InSiAs in Imm2
functional: HSE06
calculated smallest direct band-gap energy E_g,dir: 1.24 eV
calculated SOC-corrected band gap: 1.12 eV

BiAsTeSe2 in R3m
functional: HSE06
calculated smallest direct band-gap energy E_g,dir: 0.51 eV

anhydrite (calcium sulphate)
functional: HSE06
calculated smallest direct band-gap energy E_g,dir: 8.70 eV

Ba2Ti3O8 in C2/m
functional: HSE06
calculated smallest direct band-gap energy E_g,dir: 4.37 eV
calculated SOC-corrected band gap: 4.32 eV

Sr2Ca(BO3)2 in C2/m
functional: HSE06
calculated smallest direct band-gap energy E_g,dir: 5.66 eV
calculated SOC-corrected band gap: 5.66 eV
calculated density: 3.99 g/cc
energy above the convex hull of competing phases: 10 meV atom⁻¹

Ba2Nb2O7 in C2/m
functional: HSE06
calculated smallest direct band-gap energy E_g,dir: 5.87 eV
calculated density: 4.22 g/cc
energy above the convex hull of competing phases: 44 meV atom⁻¹

Sc6ReO12 in R-3
functional: HSE06
calculated smallest direct band-gap energy E_g,dir: 1.59 eV
calculated SOC-corrected band gap: 1.57 eV

ZnGaSbTe in Pmn21
functional: HSE06
calculated smallest direct band-gap energy E_g,dir: 1.49 eV